Task: estimate the DFT (PBEsol) result for W$_{In}$ in rock-salt indium nitride [Fm$\bar{3}$m] (substituted fraction x = 1/16) (remark: doubtful).
Answer: density of states within about 0.4 eV of the Fermi level 0.244 states/eV per atom

Q: What does DFT (r2SCAN) give for Bi$_{Sn}$ in hexagonal MoSnSe$_{4}$ [P$\bar{6}$m2] (substituted fraction x = 1/4)?
A: The density of states within about 0.4 eV of the Fermi level is 0.325 states/eV per atom.

Q: What does PBE+D3(BJ) give for B$_{C}$ in trigonal GeSiCSn [P3m1] (25% B doping)?
A: The density of states within about 0.4 eV of the Fermi level is 0.121 states/eV per atom.

Q: What does PBE+D3 give for Ga$_{Ge}$ (next to 2 Ge and 2 Si) in monoclinic Ge$_{2}$Si$_{4}$C [Cm] (8.33% Ga doping)?
A: The density of states within about 0.4 eV of the Fermi level is 0.073 states/eV per atom.